Simulation summary

With r2SCAN+rVV10, we obtain for Hf0.5Zr0.5O2:(V,N) in the polar Pca2₁ phase, 12.5% cation-site V and 6.25% anion-site N (stress-free, one Hf14Zr14V4O60N4 SQS, monodomain, 1 = long axis, 3 = polarization direction with fluorite as the nonpolar reference) (remark: not checked against measurements) a d33,f (clamped film, along c) of -5.71 pm/V.
Calculations on the reaction [C2H3O2]* + AlMe3 → Me* + [C2H3O2]AlMe2* (AlMe3 = trimethylaluminium) at a full inhibitor layer of acetic acid (bound by AcOH → C2H3O2* + ½ H2; 7.6 per nm²), less one molecule per cell, on bare Ru(0001) surface (supercell area of 1.57 nm²) with optB88-vdW//r2SCAN+rVV10 (remark: not checked against measurements) yield a reaction energy with the products still adsorbed, referenced to the separated reactants of -1.57 eV.
With HSE06, we obtain for cubic Ir3Sn7 in Im-3m, no. 229 (r2SCAN lattice parameters and atomic positions) (remark: its Fermi surface is small, so slight doping could change this greatly) an average carrier speed at the Fermi level of 3.86 ×10⁵ m/s.
With PBE0-D3(BJ) on r2SCAN+rVV10 geometries, we obtain for the reaction Ta-O + H2 → Ta-H + H-O of one molecule with one Ta-O bond in amorphous Ta2O5 (at one 2.02 Å bond picked as typical, with the attacked Ta bonded to 6 O, and the leaving O to 2 Ta at an angle of 167° to the bond) (remark: not checked against measurements; a learned potential made the glass; the search is unsure in glasses with a metal) a ΔE(free molecule + empty glass → pre-reaction complex) of -0.07 eV.
With rev-vdW-DF2, we obtain for parallel bilayer WS2 on the sliding pathway with initial state AbA BcB and final state AbA CaC (compressed along the stacking direction at 8 GPa, stacking written bottom first, anions in caps) (remark: not checked against measurements; sensitive to the choice of valence shells) a barrier to relative in-plane translation of the layers of 59.29 meV per unit cell, a sliding barrier per area ΔE/A of 6.812 meV/Å² and a maximum interfacial shear stress between the sliding layers of 1861 MPa.
Calculations on the gas-phase reaction MoHCp(CO)3 → MoH(CO)3 + Cp with PBE0-D3(BJ) (remark: not checked against measurements) yield an enthalpy of reaction at 298 K of 483.9 kJ mol⁻¹ and a ΔS at 298 K and 1 bar of 210 J/(mol K).
With HSE06, we obtain for the Ti_In defect in bixbyite In2O3 in Ia-3, no. 206 (energetically preferred configuration in each charge state) (remark: not checked against measurements) a lowest of the three principal elastic dipole components, charge +1, Fermi level pinned to the VBM (positive = lattice dilation) of -8.6 eV, a P2 (principal elastic dipole components ordered P1 ≤ P2 ≤ P3, positive = expansive), q = +1, EF = E_VBM of -8.4 eV and a P_max(q = +1, EF = E_VBM), largest eigenvalue of the elastic dipole tensor (positive = expansion) of -7.9 eV.
With HSE06-D3(BJ)//r2SCAN+rVV10, we obtain for the reaction Zn* + 2 F* + 2 Al(CH3)3(g) → Zn(CH3)2(g) + 2 AlF(CH3)2(g) at the added Zn atom (originally bonded to 5 F) on ZnF2(110) with one added ZnF2 unit (1.65 nm² cell) (remark: r2SCAN+rVV10 missed its lab check on which materials etch) an overall ΔE per removed atom of -0.30 eV.
With RPBE//rev-vdW-DF2, we obtain for an adlayer of OH on the Al termination of Al3Ta(110) (A = 1.4 nm²) (remark: not checked against measurements; the surface itself rearranges; at best metastable in rev-vdW-DF2; lies above a mixture of thinner and denser layers in rev-vdW-DF2; may be far too high, as forms that rebuild the surface were set aside) an average formation energy per adsorbed species at 17.2 per square nanometre, relative to H2O and H2 in the gas phase of -0.70 eV.
With PBEsol, we obtain for the band of the antisymmetric deformation of CH3 bonded to Si (2 modes per cell) at the reacting site after the step SiH3CH3(g) → SiH2CH3* + H* (at an adatom and the nearest rest atom (bare Si and bare Si)) on clean Si(111)-2×2 with adatoms (simulation cell of 1.5 nm²) (remark: the product may have lower forms) an intensity-weighted average harmonic wavenumber of 1373 1/cm.
With PBEsol + a Boltzmann size-effect model, we obtain for LiAg2Al in Fm-3m (averaged over orientations, single crystal with fully diffuse surfaces) (remark: not checked against measurements; its bulk resistivity comes from a calculation that missed its lab check) a ρ_film (5 nm, 295 K) of 12.3 μΩ-cm, a ρ_film (10 nm, 295 K) of 8.67 μΩ-cm, a ρ_film (20 nm, 295 K) of 6.65 μΩ-cm and a ρ_film (50 nm, 295 K) of 5.37 μΩ-cm.
With r2SCAN+rVV10, we obtain for AlN with dual cation substitution by Mg (12.5%) and Ti (12.5%) in the layered-hexagonal (h-BN-type) phase, layers held planar (unstressed, disorder represented by a single Al36Mg6Ti6N48 quasirandom cell) an average volume per cation of 20.24 Å3 and a lattice constant ratio (c/a) of 1.249.
Calculations on Ge–Si bond cleavage by aqueous OH⁻ in Ge(OSiH3)3-SiH3 (a cluster model of SiGe beneath its native oxide) (associative pathway, 3 additional explicit waters, etchant concentration 1 mol/L) with r2SCAN-D4/SMD//B3LYP-D4 (remark: this method missed its lab check; ωB97M-V's barriers for Ge and SiGe are far above those from measured etch rates) yield a Δ‡G at 25 °C (greatest increase from the reactants or any preceding local minimum) of 109.6 kJ mol⁻¹ and a log10 k (Eyring, per bond, k in s⁻¹, 25 °C, 1 M etchant) of -6.4.
With HSE06 on r2SCAN geometries, we obtain for a Zn atom (bonded to 4 O; 3.76 Å from the defect) at interstitial H (charge -1; as H on metal; nearest metals Zn at 1.7 Å, Zn at 1.7 Å, Ga at 2.8 Å, Zn at 3.0 Å and In at 3.1 Å) in amorphous In-Ga-Zn oxide (In:Ga:Zn = 5:1:6) (remark: such values missed their lab check; a learned potential made the glass; usually not the lowest form at this charge) a QCC C_Q for Zn-67 of 26.2 MHz.
With PBE0-D3(BJ), we obtain for gaseous IrBr2 (remark: spin-orbit coupling is treated only roughly) a dipole moment of 0.00 D, an E(HOMO) of -7.74 eV, a calculated HOMO/LUMO gap, ΔEH-L of 3.27 eV, a zero-point correction of 3.9 kJ mol⁻¹, a S°(298 K) of 311 J/(mol K) and a harmonic vibrational frequency of the most intense IR band of 308 1/cm.
With r2SCAN+rVV10, we obtain for AlMe3 adsorbed on β-Si3N4(10-10) with 4.5 NH2 and 4.5 NH per nm² (undissociated, 0.76 molecules/nm²) a sum of the net atomic Bader charges over the adsorbate of -0.01 e and a vacuum-level change caused by the adsorbate of 0.64 eV.